DFT results

1. trigonal VBrCl (space group P3m1, no. 156): HSE06 hybrid DFT computed 1L band gap 4.27 eV
2. monoclinic NiNb<sub>2</sub>S<sub>6</sub> (space group C2/m, no. 12): r2SCAN+rVV10 E<sub>exf</sub> 21.9 meV Å⁻², layer exfoliation energy (ΔE<sub>exf</sub>) 71 meV per atom, monolayer density of states at the Fermi level 0.17 per eV per atom, valence–conduction band overlap in the monolayer 0.44 eV, monolayer WF 5.82 eV
3. monoclinic AlCa<sub>3</sub>N<sub>3</sub> (1 0 0) (space group P2<sub>1</sub>/c, no. 14), Ca termination above Ca and N, from the bulk band edges: HSE06 hybrid DFT EA -0.93 eV
4. A-lanthanum oxide, Ge–vacancy defect pair (Ge<sub>La</sub>–Vac<sub>La</sub>): r2SCAN meta-GGA (remark: the host may rearrange around Ge_La–v_La(-4); Ge_La–v_La(-4) may not be converged; Ge_La–v_La can rearrange into a lower defect) pairing energy (isolated defects minus complex) for (Ge<sub>La</sub>-Vac<sub>La</sub>)<sup>4-</sup> formed from Ge<sub>La</sub><sup>-</sup> + Vac<sub>La</sub><sup>3-</sup> 0.10 eV
5. rhombohedral PrKS<sub>2</sub> (0001) (space group R-3m, no. 166), half a layer of K termination above S: r2SCAN+rVV10 specific surface energy 0.62 J/m2
6. Ho3PrS6 (space group P21/m), vacancy on the holmium sublattice, atomic position 2e: 0.44, 0.25, 0.33: r2SCAN with HSE06 band edges (remark: further charges may be stable; 4f levels left out) transition level ε(2+/+) measured from the VBM 0.03 eV, transition level ε(2+/+) measured down from the CBM 1.77 eV, transition level ε(+/-) measured from the VBM 0.75 eV, transition level ε(+/-) measured down from the CBM 1.04 eV, transition level ε(-/3-) measured from the VBM 1.03 eV, transition level ε(-/3-) measured down from the CBM 0.76 eV
7. InGaS3 (space group Cmc21), S on Ga's site, in the growth that favours it most: r2SCAN+rVV10 with HSE06 band edges charge-state +3 formation energy (E<sub>F</sub> at the VB maximum) -0.41 eV, charge-state +2 formation energy (E<sub>F</sub> at the VB maximum) 0.28 eV, charge-state +1 formation energy (E<sub>F</sub> at the VB maximum) 0.59 eV, charge-state 0 formation energy (E<sub>F</sub> at the VB maximum) 1.65 eV, charge-state -1 formation energy (E<sub>F</sub> at the VB maximum) 3.09 eV, charge-state -2 formation energy (E<sub>F</sub> at the VB maximum) 6.17 eV
8. triclinic TaZnO<sub>3</sub>F (space group P-1, no. 2), S atom occupying a F lattice site (S<sub>F</sub>), defect formation energy minimized over growth conditions: r2SCAN with HSE06 band edges (remark: further charges may be stable) formation energy with the Fermi level at midgap 2.42 eV
9. orthorhombic NiBi (nickel bismuthide) (space group Cmcm, no. 63), Sn in dilute solid solution: r2SCAN meta-GGA (remark: it replaces Bi) enthalpy of dissolution per solute atom at saturation 0.17 eV, volume change of the host lattice -4.5 Å³ per solute atom
10. tetragonal Bi<sub>2</sub>MnCa (space group P4/nmm, no. 129), As in dilute solid solution: r2SCAN+rVV10 (remark: it replaces Bi) enthalpy of dissolution per solute atom at saturation 0.35 eV, volume change of the host lattice -10.8 Å³ per solute atom
11. monoclinic MoScCa<sub>2</sub>O<sub>6</sub> (0 1 0) (space group P2<sub>1</sub>/c, no. 14), O termination above O and Ca, from the bulk band edges: r2SCAN+U E<sub>vac</sub> − E<sub>VBM</sub> 4.82 eV
12. monoclinic SrSiN<sub>2</sub> (space group P2<sub>1</sub>/c, no. 14), La atom occupying a Sr lattice site (La<sub>Sr</sub>): r2SCAN with HSE06 band edges (remark: further charges may be stable) no. of unpaired electrons for defect charge +1 0.00, no. of unpaired electrons for defect charge 0 1
13. cubic Y<sub>4</sub>AsSe<sub>3</sub> (space group Pm-3m, no. 221), neutral Y vacancy defect (Vac<sub>Y</sub>), 1a site (0, 0, 0), Y-rich conditions: r2SCAN meta-GGA ΔE<sub>f</sub> without atomic relaxation 0.59 eV
14. monoclinic zirconia, Ca–F defect pair (Ca<sub>Zr</sub>–F<sub>O</sub>): HSE06 hybrid DFT pairing energy (isolated defects minus complex) for (Ca<sub>Zr</sub>-F<sub>O</sub>)<sup>-</sup> formed from Ca<sub>Zr</sub><sup>2-</sup> + F<sub>O</sub><sup>+</sup> 0.87 eV
15. monoclinic CrMnY<sub>2</sub>O<sub>6</sub> (0 1 0) (space group P2<sub>1</sub>/c, no. 14), 2 O termination above Y, pattern: 1 of 2 that end so: r2SCAN+U Δz of surface O (positive away from the slab center) -0.21 Å
16. chalcopyrite silver gallium selenide (space group I-42d, no. 122), Ag-on-Ga antisite (Ag<sub>Ga</sub>), defect formation energy minimized over growth conditions: r2SCAN with HSE06 band edges (remark: further charges may be stable) formation energy with the Fermi level at midgap 0.87 eV
17. diamond (carbon), Ge–Sn defect pair (Ge<sub>C</sub>–Sn<sub>C</sub>): HSE06 hybrid DFT (remark: Ge_C–Sn_C(0) may not be converged; shallow levels aren't counted) most negative stable charge state 0 e
18. K2ZnCl4 (space group Pna21), (010) surface, ending in K over 2 Cl, from the bulk band edges: r2SCAN+rVV10 EA 1.52 eV
19. SrAu2O4 (space group I41/a), Co on Sr's site: r2SCAN with HSE06 band edges PL FWHM (300 K, electron capture, initial charge +1) 0.30 eV
20. GaInO<sub>3</sub> II, Si atom occupying a Ga lattice site (Si<sub>Ga</sub>): DD-RSH-CAM transition level ε(+/0) measured from the VBM 4.46 eV, transition level ε(+/0) measured down from the CBM 0.02 eV
21. monoclinic ZrCa<sub>2</sub>Si<sub>4</sub>O<sub>12</sub> (0 1 0) (space group P2<sub>1</sub>/m, no. 11), half a layer of CaO<sub>2</sub> termination above Si<sub>2</sub>O: r2SCAN meta-GGA specific surface energy 1.63 J/m2
22. baddeleyite-type hafnium oxide, Sr–Sr defect pair (Sr<sub>Hf</sub>–Sr<sub>Hf</sub>): HSE06 hybrid DFT (remark: the host may rearrange around Sr_Hf–Sr_Hf(+1); a lower state of Sr_Hf–Sr_Hf(+1) may be missing; the host may rearrange around Sr_Hf(+1); the host may rearrange around Sr_Hf(0)) pairing energy (isolated defects minus complex) for (Sr<sub>Hf</sub>-Sr<sub>Hf</sub>)<sup>+</sup> formed from Sr<sub>Hf</sub><sup>0</sup> + Sr<sub>Hf</sub><sup>+</sup> 1.45 eV
23. trigonal CdMg<sub>4</sub>Te<sub>5</sub> (11-20) (space group P3m1, no. 156), CdMg4Te5 termination above CdMg4Te5, from the bulk band edges: r2SCAN+rVV10 EA 3.63 eV
24. wurtzite GaN (space group P63mc), P on N's site next to interstitial Ga: r2SCAN meta-GGA pairing energy (isolated defects minus complex) for (P<sub>N</sub>-Ga<sub>i</sub>)<sup>3+</sup> formed from P<sub>N</sub><sup>0</sup> + Ga<sub>i</sub><sup>3+</sup> 0.57 eV, pairing energy (isolated defects minus complex) for (P<sub>N</sub>-Ga<sub>i</sub>)<sup>+</sup> formed from P<sub>N</sub><sup>0</sup> + Ga<sub>i</sub><sup>+</sup> 0.63 eV